| compound | symmetry | experimental value | method | formation energy from the elements [eV atom⁻¹] |
|---|---|---|---|---|
| rubidium thallium tantalum sulfide RbTl$_2$TaS$_4$ | I-42m, #121 | - | r²SCAN | -1.04 |
| Cs3AgPb4 | Pmmn | - | r²SCAN | -0.34 |
| Ba4Fe3NbO12 | R-3m | - | r2SCAN+U | -2.57 |
| chromium sulfide Cr$_2$S$_3$ | Pnma, #62 | Cr2S3 (phase not stated): formation enthalpy -110 kcal/mol (298 K) | r²SCAN | -1.00 |
| Y-Ni-Zn compound Y$_6$NiZn$_2$ | Immm, #71 | - | r²SCAN | -0.25 |
| barium calcium bromide BaCa$_2$Br$_6$ | C2/c, #15 | - | r2SCAN+rVV10 | -2.36 |
| sodium strontium tantalum oxide Na$_2$SrTa$_2$O$_7$ | I4/mmm, #139 | - | r²SCAN | -2.96 |
| Dy-Rh-Pt compound DyRhPt$_6$ | Fm-3m, #225 | - | r²SCAN | -0.53 |
| C$_7$H$_5$N$_3$S$_2$ | P1, #1 | - | r²SCAN | 0.19 |
| CaP$_2$O$_4$F$_4$ | C2/c, #15 | - | r2SCAN+rVV10 | -2.94 |
| Ba2Cu2H5Br | P63/mmc | - | r2SCAN+rVV10 | -0.60 |
| lanthanum ruthenium iodide La$_2$RuI$_2$ | P-3m1, #164 | - | PBE | -0.89 |
| Mn$_2$Ni$_2$SiSb | I-42d, #122 | - | r²SCAN | -0.32 |
| molybdenum chromium carbide MoCr$_2$C$_2$ | Cmcm, #63 | - | r²SCAN | 0.07 |
| strontium cobalt hydride Sr$_2$CoH$_6$ | Fm-3m, #225 | - | r²SCAN | -0.57 |
| iron oxide Fe$_3$O$_4$ | Cmc2$_1$, #36 | Fe3O4 (magnetite, α, Fd-3m): formation enthalpy -1118.4 kJ/mol (298 K) | r2SCAN+U | -1.55 |